Simulation summary

Calculations on an unsupported 8-cation-layer HfO2 (112) slab cleaved from the tetragonal P42/nmc phase (indexed on a 3.6 × 3.6 × 5.2 Å cell, with 1 × (O added as a peroxide) on each face per 36 Å² cell) with HSE06 on r2SCAN+rVV10 geometries (remark: not checked against measurements; the bare film is only metastable) yield a ΔE per O added as peroxide (from bare film + O2, ΔE < 0 favourable) of -0.485 eV and an IP − IP_bare (each from the bulk valence band edge and averaged over both faces) of 1.41 eV.